Calculated properties

Task: estimate the GGA-PBEsol result for Na2TlNbO4 in I-42m (-1% biaxial strain in the (110) plane).
Answer: CBM effective mass 0.64 m0

Q: What does PET-OMAD-S (machine-learned potential) give for AuGaS2 in I-42d?
A: The formation energy from the elements is -0.37 eV/atom.

Q: What does r²SCAN+D3(BJ) give for Hf2Ta2S5Se3 in P3m1 (6 GPa)?
A: The DOS near EF (about ±0.4 eV) is 0.316 states/eV per atom.

Task: estimate the r²SCAN result for Hf2Nb2B3 in C2/m.
Answer: shortest center-to-vertex distance in the B coordination polyhedron 2.241 angstrom and longest center-to-vertex distance in the B coordination polyhedron 2.424 angstrom

Task: estimate the r²SCAN+D3(BJ) result for AlPbTe3 in P-31m.
Answer: formation energy from the elements -0.19 eV/atom

Task: estimate the HSE12s result for Hg3S2Se in R3m.
Answer: calculated energy gap 0.17 eV

Task: estimate the GGA-PBEsol result for Ga2AlBP3Sb in P3m1.
Answer: mean atomic volume 19.8 A^3/atom

Q: What does GGA-PBEsol give for BaCu3O4 in Cmmm (remark: doubtful)?
A: The magnetic moment per atom is 0.06 μ_B/atom.

Task: estimate the HSE06+D3 result for La2GeCl2 in R-3m (biaxial ε∥ = +1.6%, (0001) plane).
Answer: strain perpendicular to the (0001) plane -1.318 %

Q: What does HISS give for FeCo3Pt in P21/m (biaxial ε∥ = -1.5%, (001) plane) (remark: doubtful: the cells may be in different spin or electronic states, so their differences needn't come from the stated change)?
A: The magnetic moment per atom is 1.91 μ_B/atom.

Q: What does SevenNet-0 (machine-learned potential) give for PtRhNi in P3m1?
A: The softest optical mode frequency at q = 0 (negative if unstable) is 28.76 1/cm.

Q: What does EAM (force field) give for PtCoAl in P63/mmc?
A: The bulk modulus is 148 GPa.

Q: What does r²SCAN+D3(BJ) give for C16H10HgN4S4 in C2 (biaxial ε∥ = -0.8%, (001) plane) (remark: doubtful)?
A: The CBM effective mass is 0.69 m0.

Task: estimate the HSE result for ZnTlN3O6 in R3.
Answer: mean atomic volume 13.1 A^3/atom

Q: What does vdW-DF2 give for YSc4Pt5 in P4/mmm (remark: doubtful: it includes the strain energy of another functional's geometry)?
A: The formation energy from the elements is -1.26 eV/atom.

Task: estimate the MACE-MPA-0+D3(BJ) (machine-learned potential) result for LiZrCoSi in F-43m (constrained to the LiZrIrSi lattice).
Answer: bulk modulus 84 GPa